trigonal PmInSnBr6 (P-31c, No. 163) by r²SCAN+rVV10 -> formation enthalpy -1.35 eV/atom
Nb2V3W2 (C2/m) by r2SCAN meta-GGA -> formation enthalpy 0.00 eV/atom
monoclinic Co2NbTe3 (P2_1/m, No. 11) by r²SCAN+rVV10 -> formation enthalpy -0.29 eV/atom
monoclinic Sc4CNS2 (P2/m, No. 10) by r2SCAN meta-GGA -> formation enthalpy -1.85 eV/atom
monoclinic CrU2S6 (P2_1/c, No. 14) by r2SCAN meta-GGA -> formation enthalpy -1.49 eV/atom
tetragonal SrCu2Zn9 (I4_1/amd, No. 141) by r2SCAN meta-GGA -> formation enthalpy -0.22 eV/atom
tetragonal EuRh2Ge2 (I4/mmm, No. 139) by r2SCAN meta-GGA -> formation enthalpy -0.90 eV/atom
monoclinic Rb4MnBr7 (C2/m, No. 12) by r²SCAN+U+rVV10 -> formation enthalpy -1.62 eV/atom
Ni2As (Cmc21) by r2SCAN meta-GGA -> formation enthalpy -0.24 eV/atom
orthorhombic BrF3 (Cmc2_1, No. 36) by r²SCAN+rVV10 -> formation enthalpy -0.96 eV/atom
orthorhombic Cu4ZnFeGe2S8 (Amm2, No. 38) by r2SCAN meta-GGA -> formation enthalpy -0.52 eV/atom
rhombohedral K3Nd3US8 (R-3m, No. 166) by r²SCAN+rVV10 -> formation enthalpy -2.06 eV/atom
monoclinic LiEuMo2O8 (P2/c, No. 13) by r2SCAN meta-GGA -> formation enthalpy -2.44 eV/atom
triclinic Na2FeU2(C2O4)6·4H2O (P-1, No. 2) by r²SCAN+U -> formation enthalpy -1.59 eV/atom
monoclinic Cu2ZrTe2S (C2/m, No. 12) by r2SCAN meta-GGA -> formation enthalpy -0.76 eV/atom
orthorhombic W3Mo (Immm, No. 71) by r2SCAN meta-GGA -> formation enthalpy 0.00 eV/atom
hexagonal WFeB (P-62m, No. 189) by r2SCAN meta-GGA -> formation enthalpy -0.29 eV/atom
rhombohedral Ba3AgNbS6 (R-3c, No. 167) by r²SCAN+rVV10 -> formation enthalpy -1.74 eV/atom
orthorhombic Pd2Au5Al (Pbam, No. 55) by r2SCAN meta-GGA -> formation enthalpy -0.28 eV/atom
NiAlAtO6 (P42nm) by r²SCAN+U -> formation enthalpy -1.32 eV/atom
CsNaHfO3 (Cmcm) by r2SCAN meta-GGA -> formation enthalpy -2.74 eV/atom
triclinic C13H10ClNO2 (P-1, No. 2) by r²SCAN+rVV10 -> formation enthalpy -0.19 eV/atom
triclinic C19H15BBrNO2 (P-1, No. 2) by r²SCAN+rVV10 -> formation enthalpy -0.17 eV/atom
K3Cu3As2 (R-3m) by r2SCAN meta-GGA -> formation enthalpy -0.39 eV/atom